Computed values

| compound | case | functional | remark | result |
|---|---|---|---|---|
| aqueous cleavage of the Si-N bond of Si(OSi(OH)3)(OH)2-NHSiH3 (a cluster model of nitride with silica on it) by HF with HCl | 1 M pre-complexed etchant, +3 explicit H2O, associative route | PBE0-D3(BJ)/SMD//B3LYP-D4 | this method missed its lab check; the change with temperature is unreliable; ωB97M-V's Si-N barriers are far below those from measured etch rates | log10 of the Eyring rate per bond in s⁻¹ (80 °C, 1 mol/L of preassociated etchant) 8.9 |
| aqueous etching of the Si–O linkage of the cluster Si(OH)₃-OB(OH)₂, modelling borosilicate glass, by OH⁻ and N(CH₃)₄⁺ | 1 M pre-complexed etchant, +3 explicit H2O, associative route | ωB97M-V/C-PCM//B3LYP-D4 | this method missed its lab check; the change with temperature is unreliable | log10 of the Eyring rate per bond in s⁻¹ (80 °C, 1 mol/L of preassociated etchant) 4.9 |
| aqueous cleavage of the Si-H bond of Si-H at a corner of a ten-atom cage cut from silicon and capped with H, as on a (111) face (a cluster model of silicon) by water (helped by NH3) | 3 additional explicit water molecules, 1 M etchant, associative mechanism | r2SCAN-D4/SMD//B3LYP-D4 | this method missed its lab check; the change with temperature is unreliable | log10 of the Eyring rate per bond in s⁻¹ (80 °C, 1 mol/L of etchant) -4.2 |
| the aqueous cleavage of the Ge-Si bond of Ge(OH)F2-SiH3 (a cluster model of SiGe) by HF | 3 further explicit waters, etchant at 1 mol/L, associative path | LC-ωPBE-D3(BJ)/SMD//B3LYP-D4 | this method missed its lab check; the change with temperature is unreliable; ωB97M-V's barriers for Ge and SiGe are far above those from measured etch rates | log10 of the Eyring rate per bond in s⁻¹ (80 °C, 1 mol/L of etchant) -17.4 |
| the aqueous cleavage of the Mo-O bond of MoO2(OH)-OMoO2OH (a cluster model of MoO3) by HF2⁻ | 2 further explicit waters, etchant at 1 mol/L, a path on which the metal first binds the new group | LC-ωPBE-D3(BJ)/SMD//B3LYP-D4 | this method missed its lab check; the change with temperature is unreliable; the metal has fewer neighbors than in many solids, so may react far more easily than its film; the metal may hold too few waters; ωB97M-V's barriers on metals are below measured ones; forms with a further bridge, which can be much lower, were left out | log10 of the Eyring rate per bond in s⁻¹ (80 °C, 1 mol/L of etchant) 9.4 |
| cleavage of the Si–N bond in the cluster model Si(OSiH₃)₂(NH₂)–NHSiH₃ of silicon oxynitride by HF with H₃PO₄ in water | 1 M pre-complexed etchant, +3 explicit H2O, associative route | ωB97M-V/C-PCM//B3LYP-D4 | this method missed its lab check; the change with temperature is unreliable; probably overstates the barrier, as another protonated group would leave first; ωB97M-V's Si-N barriers are far below those from measured etch rates | log10 of the Eyring rate per bond in s⁻¹ (80 °C, 1 mol/L of preassociated etchant) 1.9; log10 of the Eyring rate per bond in s⁻¹ (160 °C, 1 mol/L of preassociated etchant) 4.2 |
| H₃PO₄-promoted Si–N hydrolysis of the silicon nitride model cluster SiF₃-NHSi(OH)₃ in water | 3 additional explicit water molecules, 1 M etchant, associative mechanism | LC-ωPBE-D3(BJ)/SMD//B3LYP-D4 | this method missed its lab check; the change with temperature is unreliable; ωB97M-V's Si-N barriers are far below those from measured etch rates | log10 of the Eyring rate per bond in s⁻¹ (80 °C, 1 mol/L of etchant) 2.9; log10 of the Eyring rate per bond in s⁻¹ (160 °C, 1 mol/L of etchant) 4.7 |
| aqueous Si-O bond cleavage by the H₃PO₄ + H₃O⁺ pair in the silylated oxide or low-k film cluster model Si(CH₃)₃-OSi(OH)₃ | 3 additional explicit water molecules, 1 M preassociated etchant, direct pathway without adduct formation | r2SCAN-D4/SMD//B3LYP-D4 | this method missed its lab check | log10 of the Eyring rate per bond in s⁻¹ (25 °C, 1 mol/L of preassociated etchant) -6.3 |
| the aqueous cleavage of the Ge-Ge bond of Ge(OH)3-GeH3 (a cluster model of germanium) by HF2⁻ with NH4⁺ | 3 further explicit waters, etchant at 1 mol/L, its parts already together, associative path | PBE0-D3(BJ)/SMD//B3LYP-D4 | this method missed its lab check; the change with temperature is unreliable; ωB97M-V's barriers for Ge and SiGe are far above those from measured etch rates | log10 of the Eyring rate per bond in s⁻¹ (80 °C, 1 mol/L of preassociated etchant) -10.1 |
| aqueous-phase scission of the hafnium–oxygen bond in Hf(OH)₃-OHf(OH)₃ (a molecular model for HfO₂) by the HF₂⁻ ion | microsolvated by 3 extra waters, 1 mol/L etchant, metal binds the entering ligand first | PBE0-D3(BJ)/SMD//B3LYP-D4 | this method missed its lab check; the change with temperature is unreliable; the metal has fewer neighbors than in many solids, so may react far more easily than its film; the metal may hold too few waters; ωB97M-V's barriers on metals are below measured ones; forms with a further bridge, which can be much lower, were left out | log10 of the Eyring rate per bond in s⁻¹ (80 °C, 1 mol/L of etchant) 4.7 |
| oxidation of the Si-H bond in the SiGeSn cluster model Si(SiH₃)(SnH₃)(OH)-H by aqueous peracetic acid | reactants plus 3 explicit H2O, etchant conc. 1 M, multistep oxidative route | r2SCAN-D4/SMD//B3LYP-D4 | this method missed its lab check | log10 of the Eyring rate per bond in s⁻¹ (25 °C, 1 mol/L of etchant) 2.2 |
| Si-H bond scission in SiH₃-H by OH⁻ with N(CH₃)₄⁺ in water | 1 M pre-complexed etchant, +3 explicit H2O, associative route | ωB97M-V/C-PCM//B3LYP-D4 | this method missed its lab check; the change with temperature is unreliable; rough, as its top isn't a saddle | log10 of the Eyring rate per bond in s⁻¹ (80 °C, 1 mol/L of preassociated etchant) 4.8 |
| H₃PO₄-mediated Hf–O bond scission in the HfO₂ model cluster Hf(OH)₃-OHf(OH)₃ in water | microsolvated by 4 extra waters, 1 mol/L etchant, metal binds the entering ligand first | ωB97M-V/C-PCM//B3LYP-D4 | this method missed its lab check; the change with temperature is unreliable; the metal has fewer neighbors than in many solids, so may react far more easily than its film; the metal may hold too few waters; ωB97M-V's barriers on metals are below measured ones; forms with a further bridge, which can be much lower, were left out | log10 of the Eyring rate per bond in s⁻¹ (80 °C, 1 mol/L of etchant) 4.1; log10 of the Eyring rate per bond in s⁻¹ (160 °C, 1 mol/L of etchant) 5.8 |
| aqueous cleavage of the Si-O bond of Si(OH)2-O in the ring Si(OH)2O(SiH2O)3 (a cluster model of SiO2) by HF with HCl | 1 M pre-complexed etchant, +3 explicit H2O, associative route | LC-ωPBE-D3(BJ)/SMD//B3LYP-D4 | this method missed its lab check; the change with temperature is unreliable | log10 of the Eyring rate per bond in s⁻¹ (80 °C, 1 mol/L of preassociated etchant) 2.6 |
| aqueous reaction SiF₃-N(SiH₃)₂ + HF₂⁻ (Si–N scission, SiN_x cluster model) | no extra explicit waters, [etchant] = 1 mol/L, by an associative mechanism | PBE0-D3(BJ)/SMD//B3LYP-D4 | this method missed its lab check; the change with temperature is unreliable; with so few waters the barrier may be far off; ωB97M-V's Si-N barriers are far below those from measured etch rates | log10 of the Eyring rate per bond in s⁻¹ (80 °C, 1 mol/L of etchant) 5.1 |
| aqueous-phase scission of the titanium–oxygen bond in Ti(OH)₃-OTi(OH)₃ (a molecular model for TiO₂) by the OH⁻ ion | cluster-continuum, 1 added explicit waters, etchant at 1 M, hydrolysis path | r2SCAN-D4/SMD//B3LYP-D4 | this method missed its lab check; the change with temperature is unreliable; the metal has fewer neighbors than in many solids, so may react far more easily than its film; the metal may hold too few waters; with so few waters the barrier may be far off; ωB97M-V's barriers on metals are below measured ones; forms with a further bridge, which can be much lower, were left out | log10 of the Eyring rate per bond in s⁻¹ (80 °C, 1 mol/L of etchant) 8.6 |
| Si-Si bond of the silicon cluster model SiH₃-SiH₃ undergoing oxidation by H₂O₂ in aqueous solution | reactants plus 4 explicit H2O, etchant conc. 1 M, multistep oxidative route | PBE0-D3(BJ)/SMD//B3LYP-D4 | this method missed its lab check; the change with temperature is unreliable | log10 of the Eyring rate per bond in s⁻¹ (80 °C, 1 mol/L of etchant) -4.9 |
| aqueous OH⁻ cleavage of the Sn-O bond in Sn(OH)₃-OIn(OH)₂(H₂O), a cluster model of an oxide of In, Ga, Zn or Sn (e.g. IGZO, ITO) | 3 more waters included explicitly, 1 mol dm⁻³ etchant, proceeds by hydrolysis | ωB97M-V/C-PCM//B3LYP-D4 | this method missed its lab check; the change with temperature is unreliable; the metal has fewer neighbors than in many solids, so may react far more easily than its film; the metal may hold too few waters; ωB97M-V's barriers on metals are below measured ones; forms with a further bridge, which can be much lower, were left out | log10 of the Eyring rate per bond in s⁻¹ (80 °C, 1 mol/L of etchant) 5.3 |
| cleavage of the Si–O bond in the Hf silicate model cluster SiF₃-OHf(OH)₃ by aqueous HF₂⁻ | 3 additional explicit water molecules, 1 M etchant, associative mechanism | LC-ωPBE-D3(BJ)/SMD//B3LYP-D4 | this method missed its lab check; the change with temperature is unreliable; the metal has fewer neighbors than in many solids, so may react far more easily than its film; the metal may hold too few waters; forms with a further bridge, which can be much lower, were left out | log10 of the Eyring rate per bond in s⁻¹ (80 °C, 1 mol/L of etchant) 4.4 |
| breaking of the boron–oxygen bond of B(OH)₂–OSi(OH)₃, a molecular model of borosilicate glass, by the F⁻ anion in water | 6 additional explicit water molecules, 1 M etchant, associative mechanism | ωB97M-V/C-PCM//B3LYP-D4 | this method missed its lab check; the change with temperature is unreliable | log10 of the Eyring rate per bond in s⁻¹ (80 °C, 1 mol/L of etchant) 4.4 |
| aqueous oxidation of the Si-H bond of Si(CH3)3-H (a cluster model of hydrogen-rich SiC or SiCO) by H2O2 | microsolvated by 3 additional waters, 1 mol/L etchant, concerted oxidation | LC-ωPBE-D3(BJ)/SMD//B3LYP-D4 | this method missed its lab check; the change with temperature is unreliable; B3LYP-D4 and ωB97M-V disagree, so the saddle may be misplaced | log10 of the Eyring rate per bond in s⁻¹ (80 °C, 1 mol/L of etchant) -16.1 |
| wet-etch step in which HF and H₃O⁺ in water jointly break the Al-N bond of the AlN cluster model Al(NH₂)₂(NH₃)-NHAl(NH₂)₂(NH₃) | explicit solvation by 3 extra waters, 1 molar etchant in preassociated form, bond from metal to entering group formed first | r2SCAN-D4/SMD//B3LYP-D4 | this method missed its lab check; the change with temperature is unreliable; the metal has fewer neighbors than in many solids, so may react far more easily than its film; the metal may hold too few waters; ωB97M-V's barriers on metals are below measured ones; forms with a further bridge, which can be much lower, were left out | log10 of the Eyring rate per bond in s⁻¹ (80 °C, 1 mol/L of preassociated etchant) 2.4 |
| aqueous H₂O₂ with HCl oxidizing the Ge-Ge bond of the germanium model cluster Ge(GeH₃)₃-GeH₃ | concerted oxidation pathway, 3 extra explicit waters, 1 mol L⁻¹ pre-associated etchant | PBE0-D3(BJ)/SMD//B3LYP-D4 | this method missed its lab check; the change with temperature is unreliable; ωB97M-V's barriers for Ge and SiGe are far above those from measured etch rates | log10 of the Eyring rate per bond in s⁻¹ (80 °C, 1 mol/L of preassociated etchant) -7.6 |
| aqueous cleavage of the Si-O bond of Si(OH)2-O in the ring Si(OH)2O(SiH2O) (a cluster model of strained SiO2) by HO2⁻ (keeping its O-O bond) | 3 additional explicit water molecules, 1 M etchant, associative mechanism | PBE0-D3(BJ)/SMD//B3LYP-D4 | this method missed its lab check; the change with temperature is unreliable; another of the molecules may react from a side branch more easily | log10 of the Eyring rate per bond in s⁻¹ (80 °C, 1 mol/L of etchant) 7.2 |
| F⁻ attack on the Si-Si bond of SiH₃-SiH₃ in aqueous solution (silicon cluster model) | 2 additional explicit water molecules, 1 M etchant, associative mechanism | PBE0-D3(BJ)/SMD//B3LYP-D4 | this method missed its lab check; the change with temperature is unreliable; rough, as its top isn't a saddle | log10 of the Eyring rate per bond in s⁻¹ (80 °C, 1 mol/L of etchant) -0.6 |
| hydrolytic cleavage of the scandium–oxygen bond of the Sc₂O₃ model compound ScCl₂(H₂O)-OSc(OH)₂(H₂O) by H₃O⁺ in aqueous acid | 3 more waters included explicitly, 1 mol dm⁻³ etchant, proceeds by hydrolysis | r2SCAN-D4/SMD//B3LYP-D4 | this method missed its lab check; the change with temperature is unreliable; the metal has fewer neighbors than in many solids, so may react far more easily than its film; the metal may hold too few waters; ωB97M-V's barriers on metals are below measured ones; forms with a further bridge, which can be much lower, were left out | log10 of the Eyring rate per bond in s⁻¹ (80 °C, 1 mol/L of etchant) 5.3; log10 of the Eyring rate per bond in s⁻¹ (160 °C, 1 mol/L of etchant) 6.5 |
| aqueous cleavage of the Si-O bond of Si(OH)2-O in the ring Si(OH)2O(SiH2O)3 (a cluster model of SiO2) by HF with H3PO4 | 1 M pre-complexed etchant, +3 explicit H2O, associative route | r2SCAN-D4/SMD//B3LYP-D4 | this method missed its lab check; the change with temperature is unreliable | log10 of the Eyring rate per bond in s⁻¹ (80 °C, 1 mol/L of preassociated etchant) 3.5; log10 of the Eyring rate per bond in s⁻¹ (160 °C, 1 mol/L of preassociated etchant) 3.1 |
| F⁻-induced Zr–O bond scission in the ZrO₂ model cluster Zr(OH)₃-OZr(OH)₃ in water | microsolvated by 3 extra waters, 1 mol/L etchant, metal binds the entering ligand first | LC-ωPBE-D3(BJ)/SMD//B3LYP-D4 | this method missed its lab check; the change with temperature is unreliable; the metal has fewer neighbors than in many solids, so may react far more easily than its film; the metal may hold too few waters; ωB97M-V's barriers on metals are below measured ones; forms with a further bridge, which can be much lower, were left out | log10 of the Eyring rate per bond in s⁻¹ (80 °C, 1 mol/L of etchant) 4.8 |
| neutral aqueous hydrolysis of Ti(OH)₃–OTi(OH)₃ (a cluster mimicking TiO₂) at the Ti–O bond | hydrolysis route, +1 explicit H2O, neat water | r2SCAN-D4/SMD//B3LYP-D4 | this method missed its lab check; the change with temperature is unreliable; the metal has fewer neighbors than in many solids, so may react far more easily than its film; the metal may hold too few waters; ωB97M-V's barriers on metals are below measured ones; forms with a further bridge, which can be much lower, were left out | log10 of the Eyring rate per bond in s⁻¹ (80 °C, in pure water) 5.7; log10 of the Eyring rate per bond in s⁻¹ (160 °C, in pure water) 5.5 |
| the aqueous cleavage of the Si-O bond of Si(OH)3-OAs(OH)2 (a cluster model of arsenic-doped oxide) by HO2⁻ (keeping its O-O bond) | 3 further explicit waters, etchant at 1 mol/L, associative path | ωB97M-V/C-PCM//B3LYP-D4 | this method missed its lab check; the change with temperature is unreliable | log10 of the Eyring rate per bond in s⁻¹ (80 °C, 1 mol/L of etchant) 7.0 |
| the aqueous cleavage of the Si-O bond of Si(CH2OH)(OH)2-OSiH3 (a cluster model of a low-k film or a silane's monolayer) by acid hydrolysis with H3O⁺ | 3 further explicit waters, etchant at 1 mol/L, associative path | ωB97M-V/C-PCM//B3LYP-D4 | this method missed its lab check; the change with temperature is unreliable; probably too high, as the hydronium must stay beside the bond | log10 of the Eyring rate per bond in s⁻¹ (80 °C, 1 mol/L of etchant) 0.1; log10 of the Eyring rate per bond in s⁻¹ (160 °C, 1 mol/L of etchant) 0.5 |
| Si–C bond-breaking reaction of SiF₃-CH₂SiH₃ (a cluster modeling SiC or SiCO) with NH₂O⁻ in water | 3 additional explicit water molecules, 1 M etchant, associative mechanism | r2SCAN-D4/SMD//B3LYP-D4 | this method missed its lab check; the change with temperature is unreliable | log10 of the Eyring rate per bond in s⁻¹ (80 °C, 1 mol/L of etchant) -5.7 |